DFT results

r2SCAN meta-GGA run on Mg3BN3 (space group P4/mmm), (211) surface, ending in half a plane of Mg over Mg and N, from the bulk band edges finished: electron affinity = 2.7 eV
r2SCAN+rVV10 with HSE06 band edges run on BrCuHgSe (space group Pmma), Cu monovacancy, in equilibrium with the phases into which the crystal would decompose (remark: further charges may be stable) finished: defect formation energy at the valence band maximum (q = 0) = 0.75 eV, defect formation energy at the valence band maximum (q = -1) = 0.93 eV